Calculated properties

Task: estimate the r²SCAN result for an In atom (with a share of the trapped electrons; neighbours O at 2.10, 2.12, 2.18 and 2.30 Å; nearest metal In at 2.87 Å; 5.38 Å from the defect) at interstitial H (charge -1; as a hydroxyl; nearest metals In at 2.6 Å, In at 2.7 Å, In at 3.0 Å, In at 3.1 Å and In at 3.2 Å) in amorphous In2O3 (remark: not checked against measurements; a learned potential made the glass; it may ionize in a larger cell; metals trap two of the electrons, and in HSE06 such forms are almost never as stable as charge +1; includes a lasting rearrangement of the glass; without the cell's charged background, about 0.2 eV higher per unit of positive charge; with the core hole its sign may differ).
Answer: initial-state ΔBE(In 1s) vs. the In mean in the defect-free film 0.30 eV and defect-induced initial-state shift in the In 1s binding energy of the same atom -0.09 eV

Q: What does r2SCAN-D4//ωB97X-D3(BJ) give for the process e⁻ + ZrF(NH2) → ZrF⁻ + NH2 (DEA, gas phase) (remark: not checked against measurements; a ground state's spin is unsure)?
A: The thermochemical threshold Eth(0 K) is 3.47 eV.

Task: estimate the RPBE on r2SCAN geometries result for one impact of a neutral 50 eV Ne atom on bare monoclinic HfO2(-111) (incident along the normal, aimed at a point 0.1 Å from the highest Hf atom, on a line that passes 1.69 Å from O at the top and 0.10 Å from Hf 0.9 Å below the top, slab at 0 K) (remark: not checked against measurements; the pseudopotentials make the closest collision's repulsion too high; one trajectory, not a mean; too near zero to tell its sign).
Answer: permanent energy change of the relaxed substrate and any sputtered or scattered species at rest, referenced to the unbombarded substrate and free projectile -0.04 eV

Task: estimate the harmonic transition-state theory on r2SCAN+rVV10//rev-vdW-DF2 result for the CH2CHC* + O* → CHCHC* + OH* step on the (211) surface of Ir (remark: the same calculation in rev-vdW-DF2 missed its lab check on barriers).
Answer: log₁₀(k1/s⁻¹), forward step, per site with θ = 1 for each adsorbed reactant, T = 200 °C -2.2, log₁₀(k1/s⁻¹), forward step, per site with θ = 1 for each adsorbed reactant, T = 300 °C 0.5, log₁₀(k1/s⁻¹), forward step, per site with θ = 1 for each adsorbed reactant, T = 400 °C 2.5 and log10(k_rev/s⁻¹) at 300 °C, per site at unit coverages -3.4

Task: estimate the r2SCAN+rVV10 result for vacancy-compensated Sc-doped Pca2₁ HfO2, Sc on 6.25% of cation sites and vacancies on 1.56% of O sites (film orientation (001), biaxial strain -1%, alloy model: one Hf30Sc2O63 SQS, domain state: single, tensor axes: 1 = long axis, 3 = P direction from the fluorite reference) (remark: not checked against measurements).
Answer: piezoelectric coefficient e33 -0.97 C/m², piezoelectric coefficient e31 -0.99 C/m², piezoelectric coefficient e32 -1.33 C/m², piezoelectric coefficient e15 -0.10 C/m² and piezoelectric coefficient e24 0.68 C/m²

Task: estimate the r2SCAN with HSE06 band edges result for ruthenium at the aluminum position in corundum (alumina) (remark: a charge may not be stable).
Answer: lowest stable net charge -5 e

Task: estimate the r2SCAN+rVV10//rev-vdW-DF2 result for the surface reaction CHCHC_ads → CCHC_ads + H_ads on Rh(111) with 7.9 × 10¹⁴ cm⁻² of preadsorbed O (slab cell with a surface area of 1.01 nm²) (remark: not checked against measurements; the layer rearranges into a higher form than its reference, and a lower one may exist; the search may have missed a lower arrangement of the layer; the slab's lower magnetic state isn't used).
Answer: ΔEr (each adsorbed species calculated separately) 0.56 eV

Q: What does r2SCAN+rVV10 give for a C atom (bonded to 2 H, C and Al, and to Ti of the surface) of intact adsorbed AlEt3 on bare C54-phase TiSi2(001) (areal coverage of 0.64 per square nanometer) (remark: the thin slab distorts; the surface is metastable, as it has a lower form)?
A: The distance from C to its nearest bonded H neighbour is 1.10 Å, the distance from C to its farthest bonded H neighbor is 1.12 Å, the C–C bond length is 1.54 Å, the internuclear distance of the carbon-aluminum bond is 2.08 Å, the r(C_ads–Ti_surf) is 2.46 Å and the height h above the top non-H atom of the adsorbate-free slab is 2.5 Å.

Task: estimate the PBEsol result for rutile TiO2 with 1 Ge for Ti in 8 formula units ((110) film clamped to the lattice of SnO2, space group P1) (remark: not checked against measurements; for one orientation of the dopants).
Answer: lowest non-acoustic phonon frequency at the gamma point (24-atom cell, LO-TO splitting omitted) 67 cm⁻¹ and highest zone-centre optical phonon frequency in the 24-atom cell without LO-TO splitting 798 cm⁻¹

Q: What does transition-state theory on ωB97M-V//r2SCAN+rVV10 give for the reaction O-H* + Ru(tmm)(CO)3 → O-Ru(CO)3(tmm·H)* (Ru(tmm)(CO)3 = tricarbonyl(trimethylenemethane)ruthenium) at a full inhibitor layer of 1,2,4-triazole (bound by triazole + OH* → C2H2N3* + H2O; 3.4 per nm²), less one molecule per cell, on a-SiO2 with an OH site density of 4.1 sites/nm² (at a gas pressure of 10 Pa, in a 1.45 nm² simulation cell) (remark: not checked against measurements; one patch of a glass that a learned potential made; the product can fall back, so it assumes a further step that takes 1 s; the slab has a lower form; with estimated vibrations)?
A: The log10 of the net rate per site in s⁻¹ at 150 °C, ignoring competing reactions is -10.8, the log10 of the net rate per site in s⁻¹ at 250 °C, ignoring competing reactions is -10.5 and the log10 of the net rate per site in s⁻¹ at 350 °C, ignoring competing reactions is -11.1.

Q: What does LC-ωPBE-D3(BJ)/SMD//B3LYP-D4 give for the aqueous oxidation of the Si-Si bond of SiH2(OH)-Si(GeH3)3 (a cluster model of SiGe) by peracetic acid (microsolvated by 3 additional H2O, c(etchant) = 1 mol/L, oxidation in multiple steps) (remark: this method missed its lab check)?
A: The Gibbs free energy barrier at 25 °C (largest rise from the reactants or any preceding minimum) is 96.5 kJ/mol and the per-bond log10 TST rate (rate in s⁻¹) for 1 M etchant at T = 25 °C is -4.1.

Q: What does LAK on r2SCAN geometries give for an O atom (bonded to 1 In and 2 Ga; 3.16 Å from the defect) at interstitial H (charge +1; as a hydroxyl; nearest metals In at 2.4 Å, Ga at 2.5 Å, In at 2.6 Å, Ga at 3.0 Å and Ga at 3.4 Å) in non-crystalline In-Ga oxide of metal composition In:Ga = 1:5 (remark: such values missed their lab check; a learned potential made the glass)?
A: The nuclear quadrupole coupling constant C_Q of ¹⁷O is 3.73 MHz.